Computed values

With r²SCAN+rVV10, we obtain for the band of the bend of OH bonded to Ge (the higher in wavenumber of 2 such; 2 modes per cell) at the reacting site after the step O-H* + SiMe3(NMe2) → O-SiMe3* + HNMe2 on Ge(100)-2×1 saturated with one OH and one H per dimer (OH groups aligned on one side of the row) (cell covering 1.3 square nanometres) (remark: not checked against measurements; this method's intensities are noisy on Si and Ge, and weak ones by twofold or more; the product may have lower forms) an infrared band strength per cell for out-of-plane polarisation of 110 km/mol.
With r²SCAN+rVV10, we obtain for the band of the bend of OH bonded to two Hf (the 2nd highest in wavenumber of 4 such; one mode per cell) at the reacting site after the step O-H* + WF6 → O-WF5* + HF on hydroxylated (-111)-oriented monoclinic HfO$_2$ surface with 2.3 × 10¹⁴ terminal and 2.3 × 10¹⁴ bridging OH per cm² (cell covering 1.3 square nanometres) (remark: not checked against measurements; the product may have lower forms) an infrared band strength per cell for out-of-plane polarisation of 2.1 km/mol.
With rev-vdW-DF2, we obtain for the band of the C-C stretch of CH bonded to two C (mixed with the bend of CH bonded to two C; the highest in wavenumber of 4 such; 2 modes per cell) at the reacting site after the step O-H* + SiPh(OMe)3 → O-SiPh(OMe)2* + MeOH on amorphous SiO$_2$ surface model (OH coverage = 4.1 nm⁻²) (cell covering 1.5 square nanometres) (remark: not checked against measurements; one small patch, and a learned potential made the glass; the product may have lower forms) an infrared band strength per cell for out-of-plane polarisation of 0.6 km/mol.
With r²SCAN+rVV10, we obtain for the band of the bend of OH bonded to Al (one mode per cell) at the reacting site before the step O-H* + SiMe3(NMe2) → O-SiMe3* + HNMe2 on amorphous Al$_2$O$_3$ surface model (OH coverage = 7.2 nm⁻²) (cell covering 1.1 square nanometres) (remark: not checked against measurements; one small patch, and a learned potential made the glass) an infrared band strength per cell for out-of-plane polarisation of 100 km/mol.
Calculations on the band of the antisymmetric deformation of SiH3 bonded to Si (mixed with the antisymmetric deformation of SiH3 bonded to Ge; 2 modes per cell) at the reacting site after the step Si2H6(g) → SiH3* + SiH3* (at neighbouring atoms of two dimers in one row (bare Si and bare Ge)) on otherwise H-terminated Si(001)-2×1 (cell covering 2.4 square nanometres) with rev-vdW-DF2 (remark: not checked against measurements; the product may have lower forms) yield an infrared band strength per cell for out-of-plane polarisation of 3.8 km/mol.
Calculations on the band of the skeletal bend at Mo bonded to Cl and four O (mixed with the Zn-O stretch of O bonded to Mo and Zn; the higher in wavenumber of 2 such; one mode per cell) at the reacting site after the step O-H* + MoO2Cl2 → O-MoO2Cl* + HCl on hydroxylated wurtzite ZnO(0001), with 5.6 bridging OH per nm² (1.1 nm² cell) with PBEsol (remark: not checked against measurements; the slab has an unscreened polarization field; the product may have lower forms) yield an infrared band strength per cell for out-of-plane polarisation of 1.1 km/mol.
With PBEsol, we obtain for the band of the bend of OH bonded to three Ru (2 modes per cell) at the reacting site after the step H2O → OH* + H* (H2O dissociates at a bond to H) on Ru(0001) with no preadsorbed species (cell covering 1.0 square nanometres) (remark: not checked against measurements; the product may have lower forms) an infrared band strength per cell for out-of-plane polarisation of 0.0 km/mol.
Calculations on the band of the scissor of NH2 bonded to two Si (one mode per cell) at the reacting site before the step N-MoF5* + N2H4 → N-MoF4(NHNH2)* + HF (earlier: MoF6 binds at N-H and loses F as HF; one surface proton had also moved) on β-Si3N4(0001) with 6.0 NH2 and 6.0 NH per nm² (1.5 nm² cell) with r²SCAN+rVV10 (remark: not checked against measurements) yield an infrared band strength per cell for out-of-plane polarisation of 22 km/mol.
Calculations on the band of the torsion of OH2 bonded to Zr (3 modes per cell) on hydroxylated (-111)-oriented monoclinic ZrO$_2$ surface with 2.3 × 10¹⁴ terminal OH, 2.3 × 10¹⁴ bridging OH and 2.3 × 10¹⁴ H$_2$O per cm² (cell covering 1.3 square nanometres) with PBEsol (remark: not checked against measurements; rough, from few k-points) yield an integrated IR absorption intensity per cell, summed over both in-plane polarisations of 130 km/mol.
With PBEsol, we obtain for the band of the Si-H stretch of SiH bonded to two C and Si (2 modes per cell) at the reacting site before the step CH3(g) + H* → CH4(g) (at a surface Si atom) on H-covered 3C-SiC(001)-2×1 (cell covering 1.5 square nanometres) (remark: not checked against measurements; rough, from few k-points) an integrated IR absorption intensity per cell, summed over both in-plane polarisations of 130 km/mol.
Calculations on the band of the scissor of SH2 bonded to Zn (4 modes per cell) on (110) face of zinc-blende ZnS covered with one H$_2$S per outermost zinc atom, with one in three molecules dissociated into SH and H (cell covering 1.2 square nanometres) with PBEsol (remark: not checked against measurements) yield an infrared band strength per cell for out-of-plane polarisation of 4.7 km/mol.
Calculations on the band of the wag of NH2 bonded to Ga (mixed with the torsion of NH3 bonded to Ga; torsion of NH2 bonded to Ga; the 3rd highest in wavenumber of 3 such; 2 modes per cell) on (3 NH$_2$ + NH$_3$)/GaN(0001) with one adsorbate atop every surface Ga (cell covering 1.0 square nanometres) with PBEsol (remark: not checked against measurements; the slab has an unscreened polarization field) yield an infrared band strength per cell for out-of-plane polarisation of 0.0 km/mol.